DFT results

At the r2SCAN+rVV10 level, tetragonal AlAgSiSe4 (I-4) shows a nearest neighbours (Si–Se) of 2.29 Å, a nearest neighbours (Al–Se) of 2.41 Å and a nearest neighbours (Ag–Se) of 2.64 Å. According to r2SCAN, orthorhombic Mg4La (Immm) has a nearest neighbours (Mg–Mg) of 3.02 Å and a nearest neighbours (La–La) of 3.46 Å. At the r2SCAN level, MgZr2Fe (P4/mmm) shows a nearest neighbours (Zr–Fe) of 2.78 Å and a nearest neighbours (Mg–Zr) of 3.15 Å. According to r2SCAN+rVV10, monoclinic Np2MnK3Te6 (C2/m) has a nearest neighbours (Mn–Te) of 2.99 Å, a nearest neighbours (Np–Te) of 3.11 Å and a nearest neighbours (K–Te) of 3.46 Å. At the r2SCAN level, Ca3Pd3Sn (Cmcm) shows a nearest neighbours (Pd–Pd) of 2.68 Å, a nearest neighbours (Pd–Sn) of 2.69 Å and a nearest neighbours (Ca–Pd) of 3.07 Å. At the r2SCAN level, hexagonal InCu2Th (P6_3/mmc) shows a nearest neighbours (Cu–Cu) of 2.62 Å, a nearest neighbours (Cu–In) of 2.80 Å and a nearest neighbours (Th–Cu) of 2.97 Å. At the r2SCAN+rVV10 level, triclinic C12H16BrFN2Pd (P-1) shows a nearest neighbours (N–H) of 1.02 Å, a nearest neighbours (H–C) of 1.08 Å, a nearest neighbours (N–C) of 1.16 Å, a nearest neighbours (C–F) of 1.36 Å, a nearest neighbours (C–C) of 1.38 Å and a nearest neighbours (Pd–C) of 1.90 Å. At the r2SCAN level, Ni3Cu2Ga8 (Cmmm) shows a nearest neighbours (Cu–Ga) of 2.43 Å and a nearest neighbours (Ni–Ga) of 2.46 Å. According to r2SCAN, Sc2MgAu4Ga (R-3m) has a nearest neighbours (Mg–Au) of 2.81 Å, a nearest neighbours (Sc–Au) of 2.82 Å and a nearest neighbours (Au–Ga) of 2.88 Å. According to r2SCAN+U, tetragonal InPtFeO6 (P4_2nm) has a nearest neighbours (Pt–O) of 1.91 Å, a nearest neighbours (Fe–O) of 1.98 Å and a nearest neighbours (In–O) of 2.09 Å. At the r2SCAN level, tetragonal MgSr8Ba2 (P4/mmm) shows a nearest neighbours (Sr–Mg) of 3.61 Å, a nearest neighbours (Ba–Sr) of 4.17 Å and a nearest neighbours (Sr–Sr) of 4.17 Å. According to r2SCAN, BaCuZnGa (R3m) has a nearest neighbours (Cu–Zn) of 2.49 Å, a nearest neighbours (Zn–Ga) of 2.58 Å and a nearest neighbours (Ba–Cu) of 3.27 Å. At the r2SCAN+U level, CeNiPuO6 (P-31c) shows a nearest neighbours (Ni–O) of 2.06 Å, a nearest neighbours (Pu–O) of 2.06 Å and a nearest neighbours (Ce–O) of 2.28 Å. At the r2SCAN level, ZrRhIn5 (P4/mmm) shows a nearest neighbours (Rh–In) of 2.72 Å, a nearest neighbours (In–In) of 2.99 Å and a nearest neighbours (Zr–In) of 3.14 Å. At the r2SCAN+U level, Na2Ba6Mn2Ta2O17 (P-3m1) shows a nearest neighbours (Mn–O) of 1.66 Å, a nearest neighbours (Ta–O) of 1.91 Å, a nearest neighbours (Na–O) of 2.24 Å and a nearest neighbours (Ba–O) of 2.62 Å. According to r2SCAN+rVV10, monoclinic Na4GeSe4·14H2O (C2) has a nearest neighbours (O–H) of 0.97 Å, a nearest neighbours (H–Se) of 2.27 Å, a nearest neighbours (Ge–Se) of 2.34 Å and a nearest neighbours (Na–O) of 2.34 Å. At the r2SCAN level, Ba2Ag3Zn4Ga (P-4m2) shows a nearest neighbours (Ag–Zn) of 2.65 Å, a nearest neighbours (Zn–Ga) of 2.65 Å and a nearest neighbours (Ba–Ag) of 3.52 Å. At the r2SCAN+U+rVV10 level, monoclinic FeRb2I4 (P2_1) shows a nearest neighbours (Fe–I) of 2.64 Å and a nearest neighbours (Rb–I) of 3.63 Å. According to r2SCAN+rVV10, cubic Pt4AgTe8 (F-43m) has a nearest neighbours (Pt–Te) of 2.68 Å and a nearest neighbours (Ag–Te) of 2.71 Å. At the r2SCAN+rVV10 level, triclinic C18H10F12I2N2 (P-1) shows a nearest neighbours (C–H) of 1.08 Å, a nearest neighbours (C–N) of 1.33 Å, a nearest neighbours (C–F) of 1.34 Å, a nearest neighbours (C–C) of 1.35 Å and a nearest neighbours (C–I) of 2.19 Å. At the r2SCAN level, monoclinic NiTi2Ge2 (C2/m) shows a nearest neighbours (Ni–Ge) of 2.26 Å and a nearest neighbours (Ti–Ge) of 2.61 Å. At the r2SCAN level, tetragonal Ga4Zn3NiSr2 (P-4m2) shows a nearest neighbours (Ni–Ga) of 2.48 Å, a nearest neighbours (Zn–Ga) of 2.48 Å and a nearest neighbours (Sr–Zn) of 3.29 Å. According to r2SCAN, rhombohedral SnInIrBa (R3m) has a nearest neighbours (Ir–Sn) of 2.72 Å, a nearest neighbours (Ir–In) of 2.82 Å and a nearest neighbours (Ba–Ir) of 3.32 Å. At the r2SCAN level, rhombohedral InAu2Ge (R-3m) shows a nearest neighbours (Au–Ge) of 2.68 Å and a nearest neighbours (Au–In) of 2.85 Å.